First-principles data

At the HSE06 level, trigonal ordered Cs1.5Na0.5MoO4 (P-3m1) shows a calculated electronic band gap of 6.2 eV.